r²SCAN+rVV10 run on C10H10ClN3O2S (P-1, no. 2) finished: E_f = -0.10 eV/atom
DFT (r2SCAN) run on Mn6Fe7 (R-3m, no. 166) finished: E_f = 0.04 eV/atom
DFT (r2SCAN) run on VMnB4 (P6/mmm, no. 191) finished: E_f = -0.55 eV/atom
r²SCAN+U run on Li2Mn3O7 (P-1) finished: E_f = -2.02 eV/atom
DFT (r2SCAN) run on Ca7ZrN6 (Ibam, no. 72) finished: E_f = -1.13 eV/atom
r²SCAN+rVV10 run on Tl2RaBr8 (C2/m, no. 12) finished: E_f = -1.05 eV/atom
r²SCAN+U run on BaCu2V2O8 (I-42d, no. 122) finished: E_f = -2.14 eV/atom
DFT (r2SCAN) run on RbCu2TeSe (I4mm, no. 107) finished: E_f = -0.59 eV/atom
r²SCAN+rVV10 run on C6H10Br4FeN2 (P2_1/m, no. 11) finished: E_f = -0.27 eV/atom
DFT (r2SCAN) run on YPd7Ga2 (I4/mmm, no. 139) finished: E_f = -0.69 eV/atom
DFT (r2SCAN) run on Ag3ZnAl4 (Immm, no. 71) finished: E_f = 0.05 eV/atom
r²SCAN+rVV10 run on Ag2GeTe3 (Cmc21) finished: E_f = -0.05 eV/atom
DFT (r2SCAN) run on TiNb2Pd8 (C2/m, no. 12) finished: E_f = -0.44 eV/atom
r²SCAN+rVV10 run on (C2H5N4)(NO3) (Cc, no. 9) finished: E_f = -0.16 eV/atom
DFT (r2SCAN) run on trigonal sodium uranyl tricarbonate finished: E_f = -2.16 eV/atom
r²SCAN+rVV10 run on C2H10CeCl3O3 (P-1, no. 2) finished: E_f = -1.09 eV/atom
r²SCAN+rVV10 run on Sr3Te2S (I4/mmm, no. 139) finished: E_f = -2.13 eV/atom
r²SCAN+rVV10 run on Ra2ZnP2 (Ibam, no. 72) finished: E_f = -0.98 eV/atom
DFT (r2SCAN) run on FePt2Cu2 (C2/m, no. 12) finished: E_f = -0.19 eV/atom
DFT (r2SCAN) run on La5Au2Zn (I4/mcm, no. 140) finished: E_f = -0.51 eV/atom
DFT (r2SCAN) run on Ba6In2P (P2_1/c, no. 14) finished: E_f = -0.58 eV/atom
DFT (r2SCAN) run on La6CuAl (I4/mmm, no. 139) finished: E_f = -0.12 eV/atom
DFT (r2SCAN) run on Ti2RuIn (P4/mmm, no. 123) finished: E_f = -0.44 eV/atom
DFT (r2SCAN) run on FrRu(SO4)2 (C2/m, no. 12) finished: E_f = -1.49 eV/atom